With LDA, we obtain for BaIrRhC2 in I-4m2 an energy of formation of 0.06 eV/atom.